Calculated properties

r²SCAN predicts that LiAuGeO4 in C2/c has a net magnetic moment of 0.00 μB per atom.
r²SCAN gives VMn2As in Fm-3m a density of 6.86 g/cm³, an energy above competing phases of 273 meV/atom, a cohesive energy of 3.61 eV/atom and a states at Fermi level of 0.89 per eV per atom.
r2SCAN+rVV10 gives Ac2S3 in Pnma a net magnetic moment of 0.00 μB per atom.
r²SCAN gives hexagonal lanthanum bromide a net magnetic moment of 0.00 μB per atom.